Computed values

Sc6As2PSe3 (C2/m, monoclinic), under uniaxial strain of -1.2% in the [100] direction
functional: r2SCAN+D3(BJ)
D(E) averaged from about 0.4 eV below to about 0.4 eV above E_F: 0.389 states/eV per atom
E(ε) − E(0): 1.422 meV atom⁻¹
uniaxial stress (tension positive): -1.944 GPa

YAgAuIn (I-4m2, tetragonal)
functional: HISS
D(E) averaged from about 0.4 eV below to about 0.4 eV above E_F: 0.286 states/eV per atom
ω_max(Γ) of the simulation cell: 175.6 cm⁻¹
ΔE_mix vs. Fm-3m YAg2In and Fm-3m YAu2In: -17.98 meV atom⁻¹

CuMoO4-III
functional: DFT (LDA)
remark: not the ground state
D(E) averaged from about 0.4 eV below to about 0.4 eV above E_F: 0.374 states/eV per atom
highest spin moment of any atom: 0.000 μB

MgLaY (I4mm, tetragonal)
functional: DFT-HSE06
D(E) averaged from about 0.4 eV below to about 0.4 eV above E_F: 0.989 states/eV per atom

CoNi3Si8 (Pm-3m, cubic)
functional: DFT-r2SCAN
D(E) averaged from about 0.4 eV below to about 0.4 eV above E_F: 0.140 states/eV per atom

NiPtAu8 (P4/m, tetragonal)
functional: DFT-r2SCAN
remark: doubtful: the average over energy may be far from the value at the Fermi level itself, and can even change the other way
D(E) averaged from about 0.4 eV below to about 0.4 eV above E_F: 0.563 states/eV per atom

GdMnFeSi2 (I-4m2, tetragonal)
functional: DFT-PBEsol
D(E) averaged from about 0.4 eV below to about 0.4 eV above E_F: 0.696 states/eV per atom
spin polarization near E_F: -30.70 %
ω_max(Γ) of the simulation cell: 416.0 cm⁻¹
highest spin moment of any atom: 6.972 μB

Nb4VCrC2N4 (Cm, monoclinic), +3% biaxial strain in (100), no Poisson relaxation
functional: optB88-vdW
D(E) averaged from about 0.4 eV below to about 0.4 eV above E_F: 0.433 states/eV per atom

BaCaN4 (C2, monoclinic)
functional: r2SCAN+D4
D(E) averaged from about 0.4 eV below to about 0.4 eV above E_F: 0.469 states/eV per atom

TaVPd2 (P4mm, tetragonal)
functional: WC
D(E) averaged from about 0.4 eV below to about 0.4 eV above E_F: 0.868 states/eV per atom

Y6InBiO2 (Fm-3m, cubic)
functional: DFT-PBEsol
D(E) averaged from about 0.4 eV below to about 0.4 eV above E_F: 0.825 states/eV per atom

TaVCu6Zn4 (I4/mmm), +3.6% shear strain between [110] and [001]
functional: DFT-HSE06
D(E) averaged from about 0.4 eV below to about 0.4 eV above E_F: 0.354 states/eV per atom
E(ε) − E(0): 5.323 meV atom⁻¹
τ: 3.559 GPa

VNbMoP3 (R3, rhombohedral)
functional: DFT-HSE06
D(E) averaged from about 0.4 eV below to about 0.4 eV above E_F: 0.379 states/eV per atom

Hf3Nb5Ru4 (I4/mmm, tetragonal), under uniaxial strain of -1% in the [001] direction
functional: r2SCAN+D3(BJ)-ATM+SOC
D(E) averaged from about 0.4 eV below to about 0.4 eV above E_F: 0.712 states/eV per atom
E(ε) − E(0): 0.770 meV atom⁻¹
uniaxial stress (tension positive): -1.378 GPa

Zr5VC6 (P-3m1, trigonal), at the lattice parameters of Ta5VC6
functional: DFT-PBEsol
D(E) averaged from about 0.4 eV below to about 0.4 eV above E_F: 0.255 states/eV per atom

NiPdAu2Sn8 (I4/mmm, tetragonal)
functional: BEEF-vdW
D(E) averaged from about 0.4 eV below to about 0.4 eV above E_F: 0.502 states/eV per atom

ZrTiNi6 (Cmmm, orthorhombic)
functional: DFT-HSE06
D(E) averaged from about 0.4 eV below to about 0.4 eV above E_F: 0.437 states/eV per atom
ω_max(Γ) of the simulation cell: 257.1 cm⁻¹
ΔE_mix vs. I4/mmm TiNi3 and I4/mmm ZrNi3: 14.27 meV atom⁻¹

ZrPtNiZn (Imm2, orthorhombic)
functional: HSE12s
D(E) averaged from about 0.4 eV below to about 0.4 eV above E_F: 0.515 states/eV per atom

Hf3ScPd2Au6 (I4mm, tetragonal)
functional: DFT-r2SCAN
D(E) averaged from about 0.4 eV below to about 0.4 eV above E_F: 0.321 states/eV per atom
ω_max(Γ) of the simulation cell: 235.4 cm⁻¹
ΔE_mix vs. P4mm Sc2PdAu3 and P4mm Hf2PdAu3: -0.529 meV atom⁻¹

Ti2CB (P-3m1, trigonal)
functional: DFT (LDA)
D(E) averaged from about 0.4 eV below to about 0.4 eV above E_F: 0.362 states/eV per atom

YFeOSe2 (C2/m)
functional: HISS
remark: doubtful: the cell isn't fully relaxed
D(E) averaged from about 0.4 eV below to about 0.4 eV above E_F: 0.164 states/eV per atom
spin polarization near E_F: 55.22 %
highest spin moment of any atom: 3.249 μB

Zr3Zn2Sn (P4/mmm, tetragonal)
functional: SOGGA
D(E) averaged from about 0.4 eV below to about 0.4 eV above E_F: 0.760 states/eV per atom

MoSnPb (Ima2, orthorhombic)
functional: WC
D(E) averaged from about 0.4 eV below to about 0.4 eV above E_F: 0.569 states/eV per atom

LaCo2SbAs (Fmm2, orthorhombic)
functional: r2SCAN+rVV10
D(E) averaged from about 0.4 eV below to about 0.4 eV above E_F: 0.464 states/eV per atom
spin polarization near E_F: -8.05 %
highest spin moment of any atom: 1.042 μB
ΔE_mix vs. I4/mmm LaCo2As2 and I4/mmm LaCo2Sb2: 11.87 meV atom⁻¹